Computed values

compound; space group; case; method; result; expt.
Sc2S3; C2/c; P substituting for S (site 1 of 2), 1 in 30; DD-r2SCANH; "calculated largest energy gap near the Fermi level 1.857 eV; calculated energy gap between occupied and unoccupied states 1.857 eV; net spin magnetisation per cell 1 Bohr magnetons; highest spin moment of any atom 0.550 Bohr magnetons"; undoped Sc2S3 (Fddd): band gap 2.8 eV
Hf5Te4Se4; C2/m; -; MACE-MPA-0 (machine-learned potential); compression modulus 50 GPa; -
β-diuranium trinitride; -; (0001) surface plane, 17.0 Å thick film; DFT (PBEsol); net spin moment 0.60 μB/atom; -
Nb4Mo3Cr; P4/mmm; (110) surface plane, 4.5 Å thick film; SOGGA; vacuum work function 4.42 eV; -